Simulation summary

* CoRu [Pmma]: r²SCAN stabilisation of the most favourable collinear or non-collinear magnetic structure with respect to FM 28 meV per magnetic atom